Computed values

α-cristobalite SiO₂(101) with single silanols (one OH per surface Si) at 4.9 per nm², reaction O-WCl4* + BH3 → O-WHCl3* + BH2Cl (ligand swap with a co-reactant; following O-H* + WCl5 → O-WCl4* + HCl; the grafted W is bonded to one O and one OH of the surface), surface cell area 1.63 nm²
functional: r²SCAN+rVV10
d(W-H) of the new bond, product: 1.68 angstrom